## Ta₅Fe (No. 12)
r2SCAN results
formation energy: 0.0 eV per atom

## Zn₅In (No. 65)
r2SCAN results
formation energy: 0.1 eV per atom

## FrCeAuS₃ (No. 63)
r2SCAN+rVV10 results
formation energy: -1.5 eV per atom

## LaPtPO (No. 129)
r2SCAN results
formation energy: -2.1 eV per atom

## ZrNiAu (No. 107)
r2SCAN results
formation energy: -0.5 eV per atom

## C₆H₁₀Br₂Cl₂CuN₈ (No. 14)
r2SCAN+rVV10 results
formation energy: -0.1 eV per atom

## La₆Fe₉Al₅ (No. 140)
r2SCAN results
formation energy: -0.2 eV per atom

## LaFe₂GeC (No. 63)
r2SCAN results
formation energy: -0.3 eV per atom

## BaNiCuAl5 (Imm2)
r2SCAN results
formation energy: -0.4 eV per atom

## CoRh3Pt12 (P4/mmm)
r2SCAN results
formation energy: 0.0 eV per atom

## La₆Ge₂N (No. 14)
r2SCAN results
formation energy: -0.8 eV per atom

## CsTlZnF₆ (No. 74)
r2SCAN results
formation energy: -2.5 eV per atom